Simulation summary

rev-vdW-DF2 run on C2H2 on Rh(111) finished: zero-point energy change on adsorption = 0.07 eV, net Bader charge on the adsorbate = -0.29 e, work function change on adsorption (one adsorbate per 1.01 nm²) = -0.37 eV, highest harmonic wavenumber of the adsorbate = 3025 cm-1
rev-vdW-DF2 run on CH3I on Al/Co-terminated CoAl(110) finished: zero-point energy change on adsorption = 0 eV, net Bader charge on the adsorbate = 0.01 e, work function change on adsorption (one adsorbate per 0.91 nm²) = -0.97 eV, highest harmonic wavenumber of the adsorbate = 3099 cm-1